Within PBEsol, the (11-20) surface of LaPtAs in P-6m2 (8.7 Å film) is found to have a surface energy σ of 1.31 J/m2. Within mBEEF, InHfSc₂ (110) in P4/mmm, No. 123 (9.2-Å-thick slab) (remark: doubtful: it includes the strain energy of another functional's geometry) is found to have a surface energy σ of 1.19 J/m2. The (010) surface of YNiGa in Pnma (8.5 Å film) was studied in SevenNet-0 (machine-learned potential), where its surface energy σ equals 1.06 J/m2. U₂O₂Te (101) in I4/mmm, No. 139 (7.4-Å-thick slab) was studied in SevenNet-0 (machine-learned potential), where its surface energy σ equals 0.86 J/m2. The (100) surface of Ba2Cu3O5 in Cmmm (4.0 Å film) was studied in HSE06 (remark: doubtful: it includes the strain energy of another functional's geometry), where its surface energy σ equals 0.65 J/m2. Within PBEsol, CuSr₂O₂ClBr (100) in I4mm, No. 107 (9.8-Å-thick slab) is found to have a surface energy σ of 0.91 J/m2. The (100) surface of MnFe8 in I4/mmm (8.4 Å film) was studied in MEAM (force field), where its surface energy σ equals 2.44 J/m2. The (010) surface of Cu7Zn2Ga2 in Imm2 (5.4 Å film) was studied in r2SCAN, where its surface energy σ equals 1.35 J/m2. AlGaAs₂ (112̄0) in P3̄m1, No. 164 (5.6-Å-thick slab) was studied in PBEsol (remark: doubtful: the cell's symmetry or starting geometry may have kept it from a lower structure), where its surface energy σ equals 0.71 J/m2. Within HSE06, IrZrHf₂N (110) in Cmcm, No. 63 (6.2-Å-thick slab) (remark: doubtful: it includes the strain energy of another functional's geometry) is found to have a surface energy σ of 2.15 J/m2. Within LDA, TiZrO₄ (100) in P4̄2₁m, No. 113 (9.4-Å-thick slab) (remark: doubtful: it includes the strain energy of another functional's geometry) is found to have a surface energy σ of 1.18 J/m2. Within PBEsol, Ga₃Ni₂Ca₃ (010) in C2/m, No. 12 (10.2-Å-thick slab) is found to have a surface energy σ of 1.28 J/m2. Within PBEsol, Ti₂ScN₂ (100) in Immm, No. 71 (9.3-Å-thick slab) is found to have a surface energy σ of 2.75 J/m2. Al₄Mg₂Sr₃ (010) in C2/m, No. 12 (4.8-Å-thick slab) was studied in r2SCAN (remark: doubtful: it includes the strain energy of another functional's geometry), where its surface energy σ equals 0.58 J/m2. AlTi (010) in Pmma, No. 51 (9.7-Å-thick slab) was studied in HSE06 (remark: doubtful: it includes the strain energy of another functional's geometry), where its surface energy σ equals 1.66 J/m2. AlAg₄Au (010) in Cmmm, No. 65 (12.5-Å-thick slab) was studied in r2SCAN+SOC (remark: doubtful: it includes the strain energy of another functional's geometry), where its surface energy σ equals 1.11 J/m2. NbZr₄C₄ (001) in I4/m, No. 87 (9.3-Å-thick slab) was studied in PBEsol, where its surface energy σ equals 1.81 J/m2. Within PBEsol, the (100) surface of Tb2Pd2In in P4/mbm (3.8 Å film) is found to have a surface energy σ of 1.33 J/m2. Within PBEsol, Cu₂NiCo₄ (112̄0) in R3̄m, No. 166 (4.9-Å-thick slab) is found to have a surface energy σ of 2.60 J/m2. FeTiSi (010) in Pnma, No. 62 (3.9-Å-thick slab) was studied in r2SCAN (remark: doubtful: it includes the strain energy of another functional's geometry), where its surface energy σ equals 2.56 J/m2. Sn₃Se₄ (001) in C2/m, No. 12 (6.2-Å-thick slab) was studied in TM (remark: doubtful: it includes the strain energy of another functional's geometry), where its surface energy σ equals 0.48 J/m2. Within PBEsol, VTiSi₄ (001) in C2/m, No. 12 (14.2-Å-thick slab) is found to have a surface energy σ of 1.49 J/m2. Within PBEsol, CuAuSrGe₂ (100) in I4̄m2, No. 119 (4.3-Å-thick slab) is found to have a surface energy σ of 0.93 J/m2. The (10-11) surface of Ti2In2N in R-3m (8.1 Å film) was studied in HISS (remark: doubtful: it includes the strain energy of another functional's geometry), where its surface energy σ equals 1.69 J/m2.